[LAK with a full core hole on r2SCAN geometries] a-InGaZnO4 (cooling rate 270 K/ps), O atom (neighbours Ga at 1.86 Å (which has 4 O), In at 2.10 Å (5 O), In at 2.15 Å (5 O)), melt-quench model no. 1, without defects, 1 eV smearing, energy calibration from the experimental ZnO peak position (remark: not checked against measurements; a learned potential made the glass): O K-edge absorption cross section at the 1st of 4 peaks = 0.76 Mb, X-ray absorption cross-section σ at the 2nd of 4 O K-edge peaks = 1.01 Mb, O K-edge absorption cross section at the 3rd of 4 peaks = 0.50 Mb, σ_abs at the 4th of 4 O K-edge maxima = 0.29 Mb